Within PET-OMAD-S (machine-learned potential), TaIrCuAl (No. 216) is found to have a modulus of rigidity (Hill average) of 14.30 GPa, a Hill-averaged Young's modulus of 41.93 GPa, a C11 of 208.0 GPa, a C12 of 203.5 GPa, a C44 of 37.67 GPa and a Hill-averaged Poisson ratio of 0.466.
TaVMoRu (No. 216) was studied in PET-OMat-S (machine-learned potential), where its modulus of rigidity (Hill average) equals 102.8 GPa, its Hill-averaged Young's modulus equals 268.3 GPa, its C11 equals 424.2 GPa, its C12 equals 132.1 GPa, its C44 equals 81.01 GPa and its Hill-averaged Poisson ratio equals 0.305.
VWN (P31m) was studied in MACE-MPA-0 (machine-learned potential), where its modulus of rigidity (Hill average) equals 59.78 GPa, its Hill-averaged Young's modulus equals 165.1 GPa, its C11 equals 320.2 GPa, its C12 equals 197.5 GPa, its C13 equals 186.6 GPa and its C33 equals 300.7 GPa.
Within PET-OMAD-S (machine-learned potential), Zr3AlCN (No. 164) is found to have a modulus of rigidity (Hill average) of 98.24 GPa, a Hill-averaged Young's modulus of 239.8 GPa, a C11 of 276.2 GPa, a C12 of 79.71 GPa, a C13 of 82.47 GPa and a C33 of 247.2 GPa.
Within GFN1-xTB (tight binding), Al5P2As3 (No. 119) is found to have a modulus of rigidity (Hill average) of 31.53 GPa, a Hill-averaged Young's modulus of 82.03 GPa, a C11 of 118.7 GPa, a C12 of 31.96 GPa, a C13 of 55.20 GPa and a C33 of 95.91 GPa.
Zr2CO (No. 123) was studied in MACE-MPA-0 (machine-learned potential), where its modulus of rigidity (Hill average) equals 115.4 GPa, its Hill-averaged Young's modulus equals 300.4 GPa, its C11 equals 401.0 GPa, its C12 equals 207.8 GPa, its C13 equals 141.3 GPa and its C33 equals 487.7 GPa.
Within PBEsol, GdScCu2O2Te2 (P4mm) is found to have a modulus of rigidity (Hill average) of 26.62 GPa, a Hill-averaged Young's modulus of 72.26 GPa, a C11 of 167.4 GPa, a C12 of 49.88 GPa, a C13 of 54.95 GPa and a C33 of 114.6 GPa.
Within SevenNet-0 (machine-learned potential), Ta5VCN5 (No. 156) is found to have a modulus of rigidity (Hill average) of 115.7 GPa, a Hill-averaged Young's modulus of 308.9 GPa, a C11 of 478.4 GPa, a C12 of 211.2 GPa, a C13 of 191.7 GPa and a C33 of 683.0 GPa.
Within PET-OMat-S (machine-learned potential), Pt2CuGa2 (No. 164) is found to have a modulus of rigidity (Hill average) of 32.85 GPa, a Hill-averaged Young's modulus of 91.23 GPa, a C11 of 177.3 GPa, a C12 of 115.9 GPa, a C13 of 109.2 GPa and a C33 of 206.1 GPa.
LiAg3ZrSe4 (P-43m) was studied in SevenNet-l3i5+D3(BJ) (machine-learned potential), where its modulus of rigidity (Hill average) equals 10.80 GPa, its Hill-averaged Young's modulus equals 29.28 GPa, its C11 equals 52.95 GPa, its C12 equals 23.92 GPa, its C44 equals 8.85 GPa and its Hill-averaged Poisson ratio equals 0.355.
Within Stillinger-Weber (force field), Hg6SSe4Te (No. 156) is found to have a modulus of rigidity (Hill average) of 17.74 GPa, a Hill-averaged Young's modulus of 47.69 GPa, a C11 of 74.29 GPa, a C12 of 40.05 GPa, a C13 of 37.36 GPa and a C33 of 82.18 GPa.
Within HSE06, Ba2La2O2SeS2 (No. 12) is found to have a modulus of rigidity (Hill average) of 19.92 GPa, a Hill-averaged Young's modulus of 50.85 GPa, a maximum zone-centre phonon frequency ω_max of the modelled cell of 521.8 cm⁻¹, an enthalpy of mixing ΔH_mix from the C2/m end members Ba2La2O2S3 and Ba2La2O2Se3 of 17.63 meV atom⁻¹, a Hill-averaged Poisson ratio of 0.276 and a vL (polycrystal) of 3.617 km/s.
Within r2SCAN, RuAsSe (No. 14) is found to have a modulus of rigidity (Hill average) of 101.6 GPa, a Hill-averaged Young's modulus of 248.8 GPa, a Hill-averaged Poisson ratio of 0.224, a vL (polycrystal) of 5.981 km/s and a transverse wave speed cT in a polycrystalline solid of 3.566 km/s.
Within PBEsol, Cu3VS2Te2 (No. 35) is found to have a modulus of rigidity (Hill average) of 24.21 GPa, a Hill-averaged Young's modulus of 61.21 GPa, a Hill-averaged Poisson ratio of 0.264, a vL (polycrystal) of 3.740 km/s and a transverse wave speed cT in a polycrystalline solid of 2.117 km/s.
Within PET-OMat-S (machine-learned potential), Al5P3Sb2 (No. 160) is found to have a modulus of rigidity (Hill average) of 34.27 GPa, a Hill-averaged Young's modulus of 87.07 GPa, a C11 of 109.8 GPa, a C12 of 37.18 GPa, a C13 of 35.84 GPa and a C33 of 132.7 GPa.
Within PET-OMAD-S (machine-learned potential), Ba2MgSe2Cl2 (No. 139) is found to have a modulus of rigidity (Hill average) of 15.40 GPa, a Hill-averaged Young's modulus of 40.47 GPa, a C11 of 68.62 GPa, a C12 of 15.58 GPa, a C13 of 22.88 GPa and a C33 of 67.19 GPa.